Simulation summary

At the r²SCAN level, cesium vanadium fluoride (Cs2VF5) in P4/mmm shows a ΔEf of -3.23 eV/atom.
At the DD-RSH-CAM with spin-orbit coupling level, Ge2TeSe2 in Cc shows a calculated E_gap of 1.88 eV.